reaction N2H4* → 2 NH2* on Mo(321) precovered with 1.2 PhEt per nm², 1.67 nm² cell, PhEt: ethylbenzene; harmonic transition-state theory on rev-vdW-DF2 (remark: this method missed its lab check on clean surfaces' barriers; any barrier to entering the layer is left out); log10 of the reaction probability per collision from the gas (300 °C, if the layer doesn't block it): 0.0
the reaction HCHO* → HCO* + H* on Ir(111) precovered with 2.9 CH2CHCH2 per nm², 1.03 nm² cell; harmonic transition-state theory on RPBE//rev-vdW-DF2 (remark: any barrier to entering the layer is left out; the saddle is mainly another motion than the bond's breaking); log10 of the reaction probability per collision from the gas (300 °C, if the layer doesn't block it): -6.9
*CH3OH → *CH3O + *H on CH2CHCHCH2*-precovered Ru(0001), 2.0 CH2CHCHCH2* nm⁻², 1.02 nm² surface supercell; harmonic transition-state theory on rev-vdW-DF2 (remark: this method missed its lab check on clean surfaces' barriers; any barrier to entering the layer is left out); log10 of the reaction probability per collision from the gas (300 °C, if the layer doesn't block it): -1.9
reaction Rh(hfac)(CO)2* → Rh(CO)2* + hfac* on Rh(111) precovered with 10.2 Si per nm², 1.57 nm² cell, hfac: hexafluoroacetylacetonate; harmonic transition-state theory on rev-vdW-DF2 (remark: this method missed its lab check on clean surfaces' barriers; may be too fast, as any rise to the separated fragments isn't counted); log10 of the reaction probability per collision from the gas (300 °C): 0.0
AlH(CH3)2* dissociation to Al(CH3)2* and H* on the Al/Ni-terminated NiAl(110) surface at a preadsorbed CH3 coverage of 7.5 nm⁻², 0.94 nm² surface supercell; harmonic transition-state theory on r²SCAN+rVV10//rev-vdW-DF2 (remark: the same calculation in rev-vdW-DF2 missed its lab check on clean surfaces' barriers; the layer has a lower arrangement that the search missed; counts from the reactant's rearranged layer; the top may be too high, as its layer is in a higher form than the reactant's); log10 of the reaction probability per collision from the gas (300 °C, if the layer doesn't block it): 0.0
the reaction Cu(P(CH3)3)(acac)* → Cu(CH3C(O)CHC(CH2)O)(P(CH3)3)* + H* on Al-terminated θ-CuAl2(001) precovered with 16.4 H per nm², 1.83 nm² cell, acac: acetylacetonate; harmonic transition-state theory on rev-vdW-DF2 (remark: this method missed its lab check on clean surfaces' barriers; the surface itself rearranges; the layer rearranges into a higher form than its reference, and a lower one may exist; may include a further rebuilding of the surface; a lower path, on which other bonds change too, may exist; may be too fast, as any rise to the separated fragments isn't counted); log10 of the reaction probability per collision from the gas (300 °C, if the layer doesn't block it): -6.5
WCl5* → WCl4* + Cl* on the Si-terminated tetragonal WSi2(112) surface with 3.2 N(CH3)2/nm² preadsorbed, 1.24 nm² surface supercell; harmonic transition-state theory on RPBE//rev-vdW-DF2 (remark: only an estimate, as no saddle converged; may be too fast, as any rise to the separated fragments isn't counted); log10 of the reaction probability per collision from the gas (300 °C, if the layer doesn't block it): -15.3
decomposition of AlI3* to AlI2* + I* on the Al/Ir termination of IrAl(110) in the presence of preadsorbed aluminum (3.9 atoms/nm²), 1.02 nm² surface supercell; harmonic transition-state theory on RPBE//rev-vdW-DF2 (remark: may be too fast, as any rise to the separated fragments isn't counted); log10 of the reaction probability per collision from the gas (300 °C): 0.0
SiH2I2(ads) → SiH2I(ads) + I(ads) on MoSi2(112) (tetragonal, Si termination, Cl precoverage 8.1 nm⁻²), 1.24 nm² surface supercell; harmonic transition-state theory on optB88-vdW//rev-vdW-DF2 (remark: the same calculation in rev-vdW-DF2 missed its lab check on clean surfaces' barriers; the layer has a lower arrangement that the search missed; the surface itself rearranges; the layer rearranges into a higher form than its reference, and a lower one may exist; may include a further rebuilding of the surface; the barrier may be too low, as DFT didn't follow the whole path); log10 of the reaction probability per collision from the gas (300 °C, if the layer doesn't block it): -19.1
decomposition of SiH2I2* to SiHI2* + H* on the Ni/Si termination of NiSi(111) in the presence of preadsorbed nickel (7.8 atoms/nm²), 1.16 nm² surface supercell; harmonic transition-state theory on rev-vdW-DF2 (remark: this method missed its lab check on clean surfaces' barriers; the path may rise further; only an estimate, as no saddle converged; further bonds break past the saddle); log10 of the reaction probability per collision from the gas (300 °C): 0.0
SiH2Cl2* → SiH2Cl* + Cl* on Br-precovered, Si-terminated TaSi2(10-12) (7.9 Br/nm²), 1.53 nm² surface supercell; harmonic transition-state theory on RPBE//rev-vdW-DF2 (remark: the layer has a lower arrangement that the search missed; the surface itself rearranges; the layer rearranges into a higher form than its reference, and a lower one may exist; may include a further rebuilding of the surface; only an estimate, as no saddle converged); log10 of the reaction probability per collision from the gas (300 °C, if the layer doesn't block it): -36.9
reaction Pt(CH2CHCH2)2* → Pt(CH2CHCH2)(CH2CHCH)* + H* on Si-terminated PtSi(011) (axes b < a < c) precovered with 3.8 CH3 per nm², 1.58 nm² surface supercell; harmonic transition-state theory on rev-vdW-DF2 (remark: this method missed its lab check on clean surfaces' barriers; the barrier may be too high, as the path starts above the reactants' lowest state; the layer rearranges into a higher form than its reference, and a lower one may exist; the barrier may be too low, as DFT didn't follow the whole path; may be too fast, as any rise to the separated fragments isn't counted); log10 of the reaction probability per collision from the gas (300 °C, if the layer doesn't block it): 0.0